Simulation summary

We ran DFT (r2SCAN) on Ta3NbTi2C6 (space group C2) and found that its density of states within about 0.4 eV of the Fermi level is 0.297 states/eV per atom.
When AlVRe2 intermetallic (space group F-43m, cubic) (+3% uniaxial deformation along [001]) is calculated with rSCAN, the density of states at the Fermi level is 0.863 states/eV per atom and the mean Fermi velocity is 3.942 10⁵ m/s.